Calculations on a Hf_Al-Mg_Al pair in wurtzite aluminium nitride in P63mc (charge +1, spin 1/2, about Cs symmetry, nucleus: N with 3 Al at 1.91 Å and 1 Mg at 2.18 Å, with the most spin) with r2SCAN on HSE06 geometries yield a ¹⁴N nuclear quadrupole coupling constant of 4.16 MHz and a Voronoi spin population of the atom of 0.538 electrons.
With r2SCAN on HSE06 geometries, we obtain for a Be_Ga-F_i pair in wurtzite gallium mononitride (charge -1, spin 1/2, about Cs symmetry, nucleus: N with 4 Ga at 1.92 to 1.97 Å, 2.75 Å from the atom with the most spin, mean of 2 alike) a ¹⁴N nuclear quadrupole coupling constant of -0.68 MHz and a Voronoi spin population of the atom of 0.018 electrons.
Calculations on Si_B in c-boron nitride (charge 0, spin 1/2, about C3v symmetry, nucleus: N with 4 B at 1.55 to 1.57 Å, 3.94 Å from the atom with the most spin, mean of 3 alike) with r2SCAN on HSE06 geometries (remark: this charge is never the stable one; the cell is far too small for this state) yield a ¹⁴N nuclear quadrupole coupling constant of -0.16 MHz and a Voronoi spin population of the atom of 0.005 electrons.